Mn3Ru3Pt2Ni2 (space group P4mm) by PET-OMat-S (machine-learned potential) (remark: not the ground state) -> B_0 190 GPa
C4H4I2 (space group P-1) by LDA (remark: doubtful) -> directionally averaged hole effective mass (harmonic mean) 2.889 m_0
Ga3Al2P2Sb3 (space group I-4m2) by GGA-PBEsol -> mean atomic volume 25.1 Å³ per atom
K5AuBi2 (space group R-3m) by MACE-MPA-0 (machine-learned potential) -> min. optical phonon freq. at Γ (imag. as negative) 28.35 cm-1
Co5Fe (space group Cmmm) by HSE -> E_form -0.18 eV atom⁻¹
Hf4Zn2Ga5 (space group P2/m) by HISS -> mean atomic volume 17.4 Å³ per atom
hexagonal beryllium nitride, +1.5% biaxial strain in the (0001) plane by GGA-PBEsol -> effective mass of electrons 0.34 m_0
CsRbPdC2 (space group P3m1) by MS0 -> E_form 0.01 eV atom⁻¹
Cu2HgGeS4 (space group C2) by WC (remark: doubtful: it includes the strain energy of another functional's geometry) -> relative energy vs. I-42m ordering 12.23 meV atom⁻¹
Ti6Ga2O (space group Fm-3m) by SevenNet-0 (machine-learned potential) (remark: without LO-TO splitting) -> highest phonon wavenumber at q = 0 (without LO–TO splitting) 387 cm-1
CoNi6AgAl8 (space group Cmmm) by GGA-PBEsol -> calculated density 6.270 g/cm^3, mean NN distance 2.484 Å, lattice parameter along the a axis 5.810 Å, b-axis length 23.38 Å, unit cell dimension c 2.865 Å, ⟨d⟩ from the Co site to its 12 NNs 2.642 Å
Sr3Ca5Ni2S12 (space group R32), -2.4% biaxial strain in the (11-20) plane by HSE -> computed band gap E_g 0.92 eV